DFT results

CuPt-type GaInP2, +1.5% biaxial (0001) strain at constant perpendicular cell length
functional: DFT-PBE
lowest zone-center optical phonon frequency (negative if imaginary): 65.52 cm-1

AsIn6Sb5 (space group P3m1)
functional: DFT (LDA)
mass density: 5.819 g/cm3
average nearest-neighbor distance: 2.749 Å
lattice parameter a: 4.522 Å
c-axis length: 22.11 Å
average distance from the In site to its 4 nearest neighbors: 2.769 Å

intermetallic MnFe2Pt2Pd7 (space group Pmm2)
functional: PET-OMat-S (machine-learned potential)
E_f: -0.18 eV/atom

sodium copper bromide (Na2CuBr3) (space group P-3m1)
functional: PBE+D3(BJ)
effective mass of electrons: 0.28 m_0